DFT results

- wurtzite aluminum nitride, substitutional germanium impurity at the nitrogen site (Ge_N), charge +2, spin 3/2, about C3v symmetry: HSE06 net spin magnetization summed over all Al sites 0.65 electrons, net spin magnetization summed over all Ge sites 1.42 electrons, net spin magnetization summed over all N sites 0.93 electrons
- α-aluminum oxide in #167, substitutional arsenic impurity at the aluminum site (As_Al), charge -1, spin 1/2, about C3 symmetry: PBEsol on HSE06 geometries net spin magnetization summed over all Al sites 0.03 electrons, net spin magnetization summed over all As sites 0.61 electrons, net spin magnetization summed over all O sites 0.36 electrons